First-principles data

We ran r2SCAN meta-GGA on strontium on the calcium site (next to 12 Au and 2 Ca) in hexagonal Ca<sub>2</sub>Au<sub>3</sub>Bi (P6/mmm, hexagonal) (1 out of 12) and found that its ΔE<sub>sub</sub> is -0.13 eV.
We ran DFT (PBEsol) on magnesium on the titanium site in tetragonal TiCoNi<sub>2</sub>Al<sub>4</sub> (P4/mmm, tetragonal) (1 out of 4) and found that its D(E) averaged from about 0.4 eV below to about 0.4 eV above E<sub>F</sub> is 0.542 states/eV per atom.
When the (010) surface of Pt4NiGa (Cmmm) (11.1 Å film) is calculated with BLYP, the computed energy band gap is 0.00 eV.
We ran HSE06 hybrid DFT on a neutral scandium-on-aluminum antisite (site 1 of 2) in trigonal Sc<sub>3</sub>In<sub>3</sub>Al<sub>2</sub>N<sub>8</sub> (P3m1, trigonal) (32-atom cell, chemical potentials of the pure elements) and found that its ΔE<sub>f</sub> is -0.63 eV.
When the (0 0 1) surface plane of tetragonal magnesium sulfide (P4<sub>2</sub>/mnm, tetragonal) (10.2 Å thick) is calculated with HSE06 hybrid DFT, the computed lowest direct band-gap energy E<sub>dir</sub> is 4.209 eV.
When monoclinic Y<sub>2</sub>Ag<sub>2</sub>MgGa<sub>2</sub> (C2/m, monoclinic) is calculated with r2SCAN meta-GGA, the bulk elastic modulus is 72 GPa.
When tetragonal AlZrTe (P4/nmm, tetragonal) is calculated with MACE-MPA-0 (machine-learned potential) (remark: doubtful: it relaxed to a cell whose proportions differ from the given one's by over 8%), the cell volume per atom is 22.1 Å^3/atom.
We ran HSEsol on cubic ZrAu<sub>2</sub>Al (Fm-3m, cubic) (remark: doubtful) and found that its D(E) averaged from about 0.2 eV below to about 0.2 eV above E<sub>F</sub> is 0.273 states/eV per atom.